First-principles data

## bare MgO(100), reaction MgCl2(PEt3)* + 2 H* (on O) → Mg vacancy holding 2 H + MgCl2(PEt3)(g) at a top Mg atom (originally bonded to 5 O), 1.41 nm² cell
ωB97M-V//r2SCAN+rVV10 results
remark: not checked against measurements; a state may be metastable
energy change on desorption of the etch product: 3.15 eV

## β-ZrF4(100), reaction Zr(N2H4)2* + 4 F* → Zr vacancy + ZrF4(N2H4)2(g) at a top Zr atom (originally bonded to 6 F), 1.54 nm² cell
HSE06-D3(BJ)//r2SCAN+rVV10 results
remark: not checked against measurements; a state may be metastable
energy change on desorption of the etch product: 3.89 eV

## CdF2(111), reaction Cd(acac)* + F* → Cd vacancy + CdF(acac)(g) at a top Cd atom (originally bonded to 7 F), 1.50 nm² cell
ωB97M-V//r2SCAN+rVV10 results
remark: not checked against measurements
energy change on desorption of the etch product: 4.35 eV

## α-AlF3(01-12), five-coordinated site, reaction Al(acnac)2* + F* → Al vacancy + AlF(acnac)2(g) (acnac = 4-iminopent-2-en-2-olate) at a top Al atom (originally bonded to 5 F), periodic surface cell, 1.92 nm² in area
ωB97M-V//r2SCAN+rVV10 results
remark: not checked against measurements; a state may be metastable
energy change on desorption of the etch product: 5.42 eV

## unmodified β-Ga2O3(010) surface, reaction Ga(dmae)3* + 3 H* (on O) → Ga vacancy holding 3 H + Ga(dmae)3(g) (dmae = 2-dimethylaminoethoxide) at a top Ga atom (originally bonded to 3 O), periodic surface cell, 1.37 nm² in area
HSE06-D3(BJ)//r2SCAN+rVV10 results
remark: not checked against measurements; a state may be metastable; crowded by its periodic images; the surface is metastable, as it has a lower form
energy change on desorption of the etch product: 5.04 eV

## (10-10) facet of LaCl3, reaction La(THF)2* + 3 Cl* → La vacancy + LaCl3(THF)2(g) at a top La atom (originally bonded to 8 Cl), periodic surface cell, 1.96 nm² in area
ωB97M-V//r2SCAN+rVV10 results
remark: not checked against measurements; a state may be metastable
energy change on desorption of the etch product: 4.88 eV

## pristine CoO(100) surface, reaction Co(Me2amd)2* + 2 H* (on O) → Co vacancy holding 2 H + Co(Me2amd)2(g) (Me2amd = N,N'-dimethylacetamidinate) at a top Co atom (originally bonded to 5 O), periodic surface cell, 1.42 nm² in area
rev-vdW-DF2//r2SCAN+rVV10 results
remark: not checked against measurements; a structure isn't fully relaxed; another spin state is close in energy; crowded by its periodic images; includes a rearrangement of the surface; its electronic state is in doubt
energy change on desorption of the etch product: 2.93 eV

## CoCl2(10-14) with one added CoCl2 unit, reaction Co(CO)2* + 2 Cl* → CoCl2(CO)2(g) at the added Co atom (originally bonded to 4 Cl), 1.49 nm² cell
ωB97M-V//r2SCAN+rVV10 results
remark: not checked against measurements; another spin state is close in energy
energy change on desorption of the etch product: 1.60 eV

## (001) facet of CuCl2, reaction Cu(acnac)* + Cl* → Cu vacancy + CuCl(acnac)(g) (acnac = 4-iminopent-2-en-2-olate) at a top Cu atom (originally bonded to 4 Cl), periodic surface cell, 1.67 nm² in area
r2SCAN+rVV10 results
remark: not checked against measurements; a lower magnetic state may exist
energy change on desorption of the etch product: 2.03 eV

## GaF3 in amorphous form, reaction Ga(Me2amd)3* → Ga vacancy + Ga(Me2amd)3(g) (Me2amd = N,N'-dimethylacetamidinate) at a top Ga atom (originally bonded to 5 F), periodic surface cell, 1.39 nm² in area
ωB97M-V//r2SCAN+rVV10 results
remark: not checked against measurements; a state may be metastable; crowded by its periodic images; one site of one small amorphous model
energy change on desorption of the etch product: 4.15 eV

## ZrF4 in amorphous form, reaction ZrBr* + 3 F* → Zr vacancy + ZrF3Br(g) at a top Zr atom (originally bonded to 6 F), periodic surface cell, 1.39 nm² in area
HSE06-D3(BJ)//r2SCAN+rVV10 results
remark: not checked against measurements; one site of one small amorphous model
energy change on desorption of the etch product: 2.71 eV

## F-covered bixbyite In2O3(111) with 3.4 F atoms per nm², reaction In(tfac)2* + F* → In vacancy + InF(tfac)2(g) (tfac = trifluoroacetylacetonate) at a top In atom (originally bonded to 3 O and 3 F), periodic surface cell, 1.78 nm² in area
rev-vdW-DF2//r2SCAN+rVV10 results
remark: not checked against measurements; a state may be metastable
energy change on desorption of the etch product: 3.97 eV